According to PBEsol, the band of the rock of CH3 bonded to Al (mixed with the motion of the slab's own bonds; 2 modes per cell) at the reacting site after the step O-SiMe3* + AlMe2(OiPr) → O-AlMe(OiPr)* + SiMe4 (earlier: SiMe3(NMe2) binds at O-H and loses NMe2 as HNMe2) on α-cristobalite SiO2(101) with a single-silanol density of 4.9 nm⁻² (1.6 nm² per periodic cell) (remark: such values missed their lab check in r2SCAN+rVV10; the product may have lower forms; less sure, as it couples to atoms that were held) has an ω_harm (intensity-weighted mean) of 636 1/cm.